Computed values

According to r²SCAN, Hg2GeO4 (No. 15) has a crystal density of 8.33 g/cm^3, a formation energy with respect to competing phases of 31 meV/atom and a cohesive energy (E_coh) of 3.29 eV per atom. According to Quantum ESPRESSO (PBE), a 20-µm-thick 3C-AlGaN2 drift layer with a doping concentration of 2.8 × 10¹⁶ cm⁻³ has a reverse breakdown voltage of 662 V, a base-10 logarithm of the tunnel current density at breakdown of -4.91 A/cm², an electron drift velocity under breakdown conditions of 0.976 10⁷ cm/s and a hole ionisation threshold energy of 3.75 eV. According to r2SCAN+rVV10, the Se_Br defect in Li2HfBr6 (No. 148) has an emission FWHM at room temperature of 0.54 eV and a total Huang-Rhys (HR) factor of the defect centre of 39.0. According to r²SCAN, Ba2Cu7S6 (No. 38) has a crystal density of 5.43 g/cm^3, a formation energy with respect to competing phases of 8 meV/atom, a cohesive energy (E_coh) of 4.11 eV per atom and a N(EF) of 0.30 per eV per atom. According to r²SCAN, the (001) face of LaIrGa (No. 129) has a work function φ of 2.28 eV. At the HSE level, BaSrHgTe3 (Pnma) shows a calculated direct gap Eg^dir of 1.68 eV. According to r²SCAN, Gd3Sc3IrPd2 (No. 189) has an enthalpy of formation of -0.68 eV per atom. At the r2SCAN+rVV10 level, CsNi2P2 (No. 139) shows an enthalpy of formation of -0.58 eV per atom. According to GGA-PBEsol, TlCu5Se3 (No. 11) has a mean atomic volume of 18.1 Å3/atom. According to GGA-PBEsol, LaCuSbAs (P4/nmm) has a calculated Eg of 0.00 eV. According to r2SCAN+rVV10, the Sb_Te defect in KLiTe (No. 129) has a FWHM of the defect emission band at 300 K of 0.38 eV and a total Huang-Rhys (HR) factor of the defect centre of 15.2. At the GGA-PBE level, the (100) face of Cs7Li2(PO4)2 (No. 2) shows a work function φ of 2.08 eV. According to r²SCAN, Na3BaLaO4 (No. 6) has a crystal density of 4.41 g/cm^3 and a cohesive energy (E_coh) of 4.61 eV per atom. At the VASP (PBEsol with hybrid band edges) level, beryllium-doped GaAs with a dopant concentration of 10^20.4 cm⁻³, grown at 900 °C and anion share 0.5 shows a log₁₀ of the hole density in cm⁻³ of 20.17, an EA − EV of 0.0202 eV, a log10 of the solubility limit in cm⁻³ of 20.20 and a dopant supersaturation of 0.0495 eV. According to GGA-PBE, the (110) surface of La2As (I4/mmm) has a specific surface energy of 0.71 J m⁻². According to r2SCAN+rVV10, CsCl-type YbRh has a crystal density of 12.28 g/cm^3, a formation energy with respect to competing phases of -90 meV/atom, a cohesive energy (E_coh) of 4.74 eV per atom and a N(EF) of 1.79 per eV per atom. Measurements on Zr3Al (Pm-3m) find a density of 5.971 g/cm³ (X-ray density). According to GGA-PBE, L12 Zr3Al has a crystal density of 5.94 g/cm^3, a formation energy with respect to competing phases of -31 meV/atom, a cohesive energy (E_coh) of 5.81 eV per atom and a N(EF) of 0.71 per eV per atom. According to VASP (PBEsol), sodium-doped SnO with a dopant concentration of 10^19.15 cm⁻³, grown at 540 °C and anion share 1 has a log₁₀ of the hole density in cm⁻³ of 19.43, an EA − EV of 0.0606 eV, a log₁₀ of the charge carried by compensating defects in e per cm³ of 13.29 and a dopant supersaturation of -0.0180 eV. According to r2SCAN+rVV10, WSiO5 (No. 85) has a crystal density of 5.95 g/cm^3 and a cohesive energy (E_coh) of 6.55 eV per atom. According to HSE, delafossite LuAgO2 (No. 166) has a calculated Eg of 3.52 eV. At the HSE level, ZrNBr (zirconium nitride bromide) (No. 166) shows a calculated Eg of 2.36 eV. According to r²SCAN, SrSiAs2 (No. 122) has a total magnetic moment per atom of 0.00 μB per atom. According to r2SCAN+rVV10, V2ReTc (No. 225) has a crystal density of 11.78 g/cm^3, a formation energy with respect to competing phases of 3 meV/atom, a cohesive energy (E_coh) of 6.57 eV per atom and a N(EF) of 0.40 per eV per atom. According to our DFT code (PBEsol), Si: silicon with 3 N added and 1 Si removed, in charge state +1, structure b23367 has a total energy change from the initial state of -1.34 eV.